According to DFT-r2SCAN, Sc3Sn in Pm-3m, cubic has a C44 of 41.14 GPa, a VRH Poisson's ratio of 0.308, an isotropic aggregate VP of 4.824 km s⁻¹, a vt (polycrystal) of 2.542 km s⁻¹ and a θD^el of 297.6 K. At the DFT-HSE06 level, YPt3B2 in P6/mmm, hexagonal (remark: without LO-TO splitting) shows a highest-frequency Γ mode without LO–TO splitting of 546 cm^-1.